Computed values

| compound | space group | theory | ρ_calc [g/cm3] | decomposition energy ΔEd (compound minus competing phases) [meV atom⁻¹] | energy of cohesion [eV per atom] | density of states at the Fermi energy [per eV per atom] |
|---|---|---|---|---|---|---|
| YZr3Ir2 | Pmc2_1, no. 26 | r2SCAN | 9.67 | 19 | 6.68 | 0.85 |